| Compound | Case | Theory | Remark | ¹¹B nuclear quadrupole coupling eQV_zz/h [MHz] | EFG asymmetry parameter η | Voronoi spin population of the atom [electrons] | Ns↑ − Ns↓ in the atom's PAW sphere [electrons] | p-orbital spin population in the atom's PAW sphere [electrons] |
|---|---|---|---|---|---|---|---|---|
| zincblende boron nitride | nearest-neighbor V_N–S_N pair, charge +1, spin 1/2, about Cs symmetry, nucleus: B with 4 N at 1.55 to 1.56 Å, 2.48 Å from the atom with the most spin, mean of 3 alike | DFT-HSE06 | a lower, rearranged state exists | 0.26 | 0.78 | 0.008 | 0.002 | 0.004 |